First-principles data

crystal  space group  functional  average Bader volume of Pd [Å^3]  average Bader volume of Bi [Å^3]  average Bader volume of Sb [Å^3]
Pd7BiSb2  I4/mmm  DFT (r2SCAN)  18.3  19.4  18.9